bare Cu(111) slab, reaction C6H6N* + NH3 → aniline + NH2* at a full inhibitor layer of aniline (bound by aniline → C6H6N* + ½ H2; 5.4 per nm²), 1.48 nm² cell by r2SCAN+rVV10 (remark: the reference surface relaxed to a lower form) -> d_TS(H–N) of the bond formed in the reaction 1.35 angstrom, d_TS(N–H) of the bond cleaved in the reaction 1.24 angstrom, N-Cu interatomic distance at the TS geometry (shorter of two bonds broken in the reaction) 2.83 angstrom, longer of the two scissile N–Cu bond lengths in the TS geometry 2.89 angstrom, lower bound on ν_imag of the transition state 1065 cm⁻¹, zero-point energy difference between the transition state and the separated reactants -0.04 eV
hydroxylated α-Al2O3(0001), with 15.3 bridging OH per nm², reaction O-H* + SiMe2(NMe2)2 → O-SiMe2(NMe2)* + HNMe2 (first ligand exchange), 1.37 nm² cell by r2SCAN+rVV10 -> transition-state interatomic distance of the H–N bond made in the reaction 1.04 angstrom, transition-state interatomic distance of the Si–O bond made in the reaction 2.28 angstrom, TS bond length of the O–H bond that is cleaved 1.97 angstrom, TS bond length of the Si–N bond that is cleaved 1.90 angstrom, lower bound on ν_imag at the transition state 112 cm⁻¹